Computed values

At the DFT-r2SCAN level, the titanium-vacancy pair (Ti_Hf–V_O) in m-hafnium dioxide (O site, CN = 3 (Hf), d_avg = 2.08 Å, M = 0 μB (q = +2), 1 μB (q = +1)) (remark: the host also self-traps holes; such values missed their lab check) shows an emission FWHM at 0 K for hole capture in charge state +1 of 0.51 eV.